Calculated properties

Cu4Te4Ti (110) (space group P-43m, #215) by r2SCAN → surface energy per unit area 0.47 J/m^2